Computed values

PtSi(001) contact to Si(001) with indium substituted for silicon at the interface, 0.84×10¹⁴ per cm²; DFT (r2SCAN) (remark: an idealized interface; this method failed its lab check); relative energy (Si site in bulk-like PtSi vs. main interface site) 0.53 eV